First-principles data

Calculations on CuKS$_{3}$Zr in P2$_{1}$/m with HSE yield a ΔE$_{f}$ of -1.44 eV per atom.
With r²SCAN, we obtain for GeNb$_{2}$O$_{10}$Rb$_{2}$Sr$_{2}$ in P4/mmm a ΔE$_{f}$ of -2.73 eV per atom.